{"formula": "reconstructed hydroxylated hexagonal La₂O₃(0001) (OH-terminated) with 10.0 OH/nm² replaced by Br", "case": "1.20 nm² cell", "xc": "r2SCAN+rVV10", "remark": "a rebuilt layer, which a real surface needn't reach; from a provisional projection", "mean ICOHP of the intact back bonds to O before the modification (lifted surface La bonded to 3 Br of the added atoms) [eV]": -2.85, "mean ICOHP of the intact back bonds to O after the modification (lifted surface La bonded to 3 Br of the added atoms) [eV]": -4.64}
{"formula": "amorphous indium gallium oxide with an atomic In:Ga ratio of 1:2", "case": "In atom (bonded to 7 O; 3.41 Å from the defect) at an O vacancy holding one H (charge +1; as H on metal; the missing O was bonded to 2 Ga; nearest metals Ga at 1.8 Å, Ga at 2.0 Å, Ga at 2.7 Å, In at 3.3 Å and In at 3.6 Å)", "xc": "r2SCAN", "remark": "such values missed their lab check, which had only other elements; a learned potential made the glass", "quadrupole coupling C_Q of ¹¹⁵In [MHz]": -66, "field-gradient asymmetry η": 0.17}
{"formula": "ordered Hf₀.₅Zr₀.₅O₂", "sg": "Pc", "case": "Ga–C complex (GaHf–CO), polar orthorhombic phase, Hf and Zr in alternate (001) planes, charge +3, at a 3-fold site of O, C1 symmetry", "xc": "RPBE at r2SCAN's lattice", "remark": "the structure may be metastable in r2SCAN", "mean distance from C to 3 O neighbours (for the defect's C) [Å]": 1.430}
{"formula": "amorphous In-Ga-Zn-O (In:Ga:Zn = 3:2:1)", "case": "O atom (bonded to 2 In and 1 Zn; to 2 In and 2 Zn without the defect; 2.53 Å from the defect) at an O vacancy holding one H (charge +1; as H on metal; the missing O was bonded to 1 In, 1 Ga and 2 Zn; nearest metals Ga at 1.9 Å, Zn at 2.3 Å, In at 2.5 Å, Zn at 2.6 Å and Ga at 3.2 Å)", "xc": "r2SCAN", "remark": "such values missed their lab check; a learned potential made the glass; includes a lasting rearrangement of the glass", "quadrupole coupling C_Q of ¹⁷O [MHz]": 5.12, "field-gradient asymmetry η": 0.34}
{"formula": "Ir(CH₂CHCH₂)(CO)₂ + HI → IrH(CH₂CHCH₂)I(CO)₂ (gas phase, oxidative addition)", "xc": "CCSD(T)//ωB97X-D3(BJ)", "remark": "the same calculation in ωB97M-V missed its lab check on transition metals' reaction enthalpies; the path may end in a higher isomer of the product", "reaction enthalpy at 298 K [kJ/mol]": -119.4}
{"formula": "bare Ta(110)", "case": "I atom (bonded to 4 Ta of the surface; one of 2 alike) of reacted SiH2I2 (split into SiH (on Ta), H (on Ta) and 2 × I (on Ta)), coverage 0.81 per nm²", "xc": "RPBE ΔSCF on r2SCAN+rVV10 geometries", "remark": "its lab check passed, but had no case like this; other products may be lower", "core-level I 3d5/2 binding energy (from the Fermi level, calibrated to one measured line) [eV]": 620.46}
{"formula": "single Ag adatom on the Fe(100) surface", "xc": "r2SCAN+rVV10", "remark": "this method missed its lab check on metal adatoms", "adsorption energy from the free atom (negative if bound) [eV]": -2.853}
{"formula": "MoH₃Cl···AlH₂Cl product complex formed by gas-phase ligand exchange between MoH₂Cl₂ and AlH₃", "case": "triplet", "xc": "ωB97X-D3(BJ)", "Al-Cl distance (bond that the reaction forms) [Å]": 2.11, "Al-Cl Mayer bond order (bond that the reaction forms)": 1.15}
{"formula": "MoSi₂", "sg": "I4/mmm", "case": "substitutional Ga on the Mo site (GaMo)", "xc": "r2SCAN", "Bader charge of Ga [e]": 0.34, "magnetic moment of Ga [μB]": 0, "relaxation volume [Å³]": 4.5, "shortest Ga-Si distance [Å]": 2.68, "shortest Ga-Mo distance [Å]": 3.19}
{"formula": "reaction Ru(C2H5)Cp(CO)2* + H* → RuCp(CO)2* + C2H6* on Ru(10-11)", "xc": "RPBE//rev-vdW-DF2", "remark": "the barrier may be far too high, as the path may not begin at the reactant's lowest pose", "activation barrier from the separately adsorbed reactants [eV]": 1.46}
{"formula": "clean TiN(100)", "case": "one impact of a neutral 25 eV Ar atom, incident along the normal, aimed at a point 0.1 Å from the highest Ti atom, on a line that passes 0.10 Å from Ti 0.2 Å below the top and 0.10 Å from N 2.2 Å below the top, slab at 0 K", "xc": "r2SCAN molecular dynamics", "remark": "one trajectory, not a mean", "kinetic energy of the atoms that stay (at the run's end, after 239 fs) [eV]": 7.54, "gain in potential energy (at the run's end, after 239 fs) [eV]": 7.88, "energy carried off by the damping that stands for the surrounding solid (at the run's end, after 239 fs) [eV]": 6.43}
{"formula": "breakup of surface-bound (CH₃)₂NNH₂ into adsorbed N(CH₃)₂ and NH₂ fragments on the (111) face of rhodium already carrying 9.9 CO per square nanometer", "case": "1.01 nm² cell", "xc": "r2SCAN+rVV10//rev-vdW-DF2", "remark": "the same calculation in rev-vdW-DF2 missed its lab check on clean surfaces' barriers; the surface itself rearranges; the energy of spin polarization is rev-vdW-DF2's; the layer rearranges into a higher form than its reference, and a lower one may exist; any barrier to entering the layer is left out; the saddle is mainly another motion than the bond's breaking; the slab's lower magnetic state isn't used", "energy of the transition state relative to the gas-phase reactant [eV]": -0.27}